Computed values

With DFT (PBEsol), we obtain for ScRhAg2 [I4/mmm] a room-temperature resistivity of 13.0 uOhm cm.
Calculations on MgSrPdAg [R3m] with r2SCAN meta-GGA yield a room-temperature resistivity of 8.7 uOhm cm.
With DFT (PBEsol), we obtain for BaZnAlSi2 [I-4m2, tetragonal] a room-temperature resistivity of 39.3 uOhm cm.
With DFT (PBEsol), we obtain for YSc2Ni3 [P4/mmm, tetragonal] a room-temperature resistivity of 12.6 uOhm cm.
Calculations on ordered W0.5Mo0.5Rh [Pmmm, orthorhombic] with DFT (PBEsol) yield a room-temperature resistivity of 7.2 uOhm cm.
Calculations on V4CN [P-3m1, trigonal] with r2SCAN meta-GGA yield a room-temperature resistivity of 20.7 uOhm cm.
With DFT (PBEsol), we obtain for Sc2IrSn [P4/mmm, tetragonal] a room-temperature resistivity of 27.4 uOhm cm.
With r2SCAN meta-GGA, we obtain for CaCuSi3 [I4mm, tetragonal] (cell parameters taken from CaPtSi3) a room-temperature resistivity of 17.3 uOhm cm.